DFT results

## monoclinic Al11RuY in C2/m, No. 12, Lu_Y, 1 of 4 replaced
r2SCAN results
lattice parameter a: 5.196 Å
cell parameter along the b axis: 12.61 Å
c-axis length: 7.022 Å
doped-site bond distance d_avg, averaged over the 20 nearest neighbours: 3.331 Å
relative change in volume per atom: -0.308 %

## rhombohedral Mo3Ti4 in R-3m, No. 166, (10-11)-oriented surface, slab thickness = 11.3 Å
HSEsol results
work function Φ: 3.18 eV

## monoclinic B4Ir3Rh3Sc2 in P2/m, No. 10, Co_Rh (site 1 of 3), 1 of 6 replaced
PBEsol results
DOS near E_F (about ±0.4 eV): 0.425 states/eV per atom

## orthorhombic AsGeY2 in Cmcm, No. 63, (001)-oriented surface, slab thickness = 4.0 Å
r2SCAN results
surface energy σ: 1.14 J m-2

## monoclinic AsB5P2Sb2 in C2, No. 5, (100)-oriented surface, slab thickness = 11.5 Å
SG4 results
CBM depth below vacuum: 4.46 eV

## monoclinic BiIn3Sn in C2/m, No. 12
PBEsol results
remark: doubtful
DOS near E_F (about ±0.2 eV): 0.465 states/eV per atom

## rhombohedral Mo2Ti3 in R-3m, No. 166, (0001)-oriented surface, slab thickness = 13.7 Å
PBEsol results
DOS near E_F (about ±0.2 eV): 1.280 states/eV per atom

## orthorhombic Ga3InP3Sb in Pmm2, No. 25, Sn_Sb, 1 of 4 replaced
PBEsol results
substitution energy E_sub: 0.23 eV

## rhombohedral AlAs6In5 in R3, No. 146
HSE06 results
formation energy from the elements: -0.40 eV/atom

## Y3IrCu2Al3 in P-62m
OFR2 results
DOS near E_F (about ±0.4 eV): 0.819 states/eV per atom

## CoGeTi, (10-10)-oriented film, around 10 Å in thickness, indices relative to the ordered structure's axes, outermost Co exchanged for Pd
r2SCAN results
DOS near E_F (about ±0.2 eV): 0.785 states/eV per atom

## tetragonal Cd5SSe4 in I4/m, No. 87
PBEsol results
formation energy from the elements: -0.48 eV/atom

## La2PdAl2 in C2/m, (001) surface, 9.2 Å film
PBEsol results
remark: doubtful: the cells may differ in a second way, such as a distortion that only some of them made, so their differences needn't come from the stated change
surface energy σ: 1.08 J m-2

## trigonal CGa6Ta10 in P-31m, No. 162, Si_Ga, 1 of 12 replaced
r2SCAN results
lattice parameter a: 7.676 Å
c-axis length: 5.243 Å
doped-site bond distance d_avg, averaged over the 12 nearest neighbours: 2.825 Å
relative change in volume per atom: -0.412 %

## PdAu2Al6 in Immm, (100) surface, 6.3 Å film
HSE06 results
remark: doubtful: it includes the strain energy of another functional's geometry
surface energy σ: 1.32 J m-2

## TaWSi in Ima2
r2SCAN results
lattice parameter a: 5.004 Å
cell parameter along the b axis: 6.042 Å
c-axis length: 6.048 Å
crystallographic density D_x: 14.27 g cm⁻³
nearest-neighbor distance averaged over all atoms: 2.556 Å
minimum interatomic distance: 2.502 Å

## CaNi6As4 in P-6m2
HSE06 results
DOS near E_F (about ±0.4 eV): 0.346 states/eV per atom

## orthorhombic Cd2Se3Zn in Imm2, No. 44, Cu_Cd, 1 of 10 replaced
PET-MAD-S 1.6 (machine-learned potential) results
substitution energy E_sub: 1.43 eV

## Pd6NiAl2 in Fmmm
HSE06 results
calculated bandgap: 0.00 eV

## orthorhombic FePd4Ti in Cmmm, No. 65, V_Pd[0] (site 1 of 2), 36-atom cell, chemical potentials of the pure elements
r2SCAN results
remark: doubtful
formation energy E_f: 1.92 eV

## monoclinic lanthanum dititanate (La2Ti2O7) in C2/m, No. 12, V_Ti[0], 33-atom cell, chemical potentials of the pure elements
MACE-MPA-0 (machine-learned potential) results
formation energy E_f: 12.72 eV

## trigonal LiNaNb2Se4 in P-3m1, No. 164, (10-10)-oriented surface, slab thickness = 15.1 Å
PBEsol results
surface energy σ: 1.21 J m-2

## tetragonal Fe2NbPd in P4/mmm, No. 123, Nb_Pd[0], 32-atom cell, chemical potentials of the pure elements
BEEF-vdW results
remark: doubtful: it includes the strain energy of another functional's geometry
formation energy E_f: 1.59 eV

## orthorhombic Cd2SSe3Zn2 in Amm2, No. 38, Ga_Cd, 1 of 8 replaced
HSE06 results
substitution energy E_sub: 1.31 eV

## hexagonal Al3NiTi2 in P6_3/mmc, No. 194, (10-10)-oriented surface, slab thickness = 4.4 Å
HSE12s results
remark: doubtful: it includes the strain energy of another functional's geometry
surface energy σ: 1.85 J m-2

## CdHgZnS3 in P21, (100) surface, 18.1 Å film
HISS results
calculated bandgap: 2.61 eV

## tetragonal PbSr3Te4 in P4/mmm, No. 123
PET-OMAD-S (machine-learned potential) results
elastic stiffness constant C44: 11.62 GPa
ν (Hill average): 0.254
polycrystalline longitudinal sound velocity: 3.248 km/s
transverse sound velocity v_t of the polycrystalline aggregate: 1.865 km/s
θ_D^el: 187.7 K

## hexagonal perovskite Ba5O15Ta4
HSE06 results
remark: doubtful: it includes the strain energy of another functional's geometry
formation energy from the elements: -3.16 eV/atom

## monoclinic CaRb2S3SeZn2 in Cm, No. 8
SevenNet-0 (machine-learned potential) results
transverse sound velocity v_t of the polycrystalline aggregate: 1.920 km/s
θ_D^el: 213.3 K

## rhombohedral BiLa3O6 in R-3, No. 148, Pr_La, 1 of 12 replaced
PBEsol results
substitution energy E_sub: 0.41 eV

## triclinic Al2Ga5Sb7 in P1, No. 1, Cd_Ga (site 1 of 3), 1 of 10 replaced
r2SCAN results
calculated largest energy gap near the Fermi level: 0.677 eV
calculated occupied-unoccupied gap: 0.000 eV

## HfTiNbN3 in P3m1, (11-20) surface, 4.6 Å film
HSEsol+SOC results
DOS near E_F (about ±0.2 eV): 0.342 states/eV per atom